Calculated properties

RPBE run on cubic Al2Y (space group Fd-3m), oxygen interstitial next to a vacancy on the aluminum sublattice (remark: not checked against measurements) finished: defect formation energy relative to the lowest-energy O site at the Al-rich limit where a native defect becomes spontaneous = 1.80 eV, defect formation energy relative to the lowest-energy O site at the Y-rich limit where a native defect becomes spontaneous = 0.63 eV, formation energy above that of the most favorable O site, for chemical potentials at the middle of their allowed range = 1.22 eV
GGA-PBEsol run on cubic ScAl (space group Pm-3m), oxygen interstitial next to a vacancy on the scandium sublattice (remark: not checked against measurements) finished: defect formation energy relative to the lowest-energy O site at the Sc-rich limit where a native defect becomes spontaneous = 1.30 eV, defect formation energy relative to the lowest-energy O site at the Al-rich limit where a native defect becomes spontaneous = 0.34 eV, formation energy above that of the most favorable O site, for chemical potentials at the middle of their allowed range = 0.82 eV
GGA-PBEsol run on tetragonal Ta2Si (space group I4/mcm), oxygen interstitial next to a vacancy on the tantalum sublattice (remark: not checked against measurements) finished: defect formation energy relative to the lowest-energy O site at the Ta-rich limit where a native defect becomes spontaneous = 3.75 eV, defect formation energy relative to the lowest-energy O site at the Si-rich limit where a native defect becomes spontaneous = 1.07 eV, formation energy above that of the most favorable O site, for chemical potentials at the middle of their allowed range = 2.04 eV
RPBE run on cubic PtAl2 (space group Fm-3m), oxygen interstitial, with one Pt atom displaced off-site (remark: not checked against measurements; a lower pair with a displaced host atom isn't counted) finished: defect formation energy relative to the lowest-energy O site at the Pt-rich limit where a native defect becomes spontaneous = 0.00 eV, defect formation energy relative to the lowest-energy O site at the Al-rich limit where a native defect becomes spontaneous = 0.97 eV, formation energy above that of the most favorable O site, for chemical potentials at the middle of their allowed range = 0.27 eV
GGA-PBEsol run on orthorhombic ZrAl (space group Cmcm), oxygen interstitial next to a vacancy on the zirconium sublattice (remark: not checked against measurements; a lower pair with a displaced host atom isn't counted; only metastable, as the same atoms are lower as a pair) finished: defect formation energy relative to the lowest-energy O site at the Zr-rich limit where a native defect becomes spontaneous = 3.55 eV, defect formation energy relative to the lowest-energy O site at the Al-rich limit where a native defect becomes spontaneous = 2.41 eV, formation energy above that of the most favorable O site, for chemical potentials at the middle of their allowed range = 2.98 eV
RPBE run on orthorhombic PtSi (space group Pnma), O substituting for Si in an off-center position (remark: not checked against measurements; a lower pair with a displaced host atom isn't counted; the crystal distorts easily, so it may depend on the cell; may depend on the cell's size; only metastable, as the same atoms are lower as a pair) finished: defect formation energy relative to the lowest-energy O site at the Pt-rich limit where a native defect becomes spontaneous = 1.46 eV, defect formation energy relative to the lowest-energy O site at the Si-rich limit where a native defect becomes spontaneous = 2.61 eV, formation energy above that of the most favorable O site, for chemical potentials at the middle of their allowed range = 2.04 eV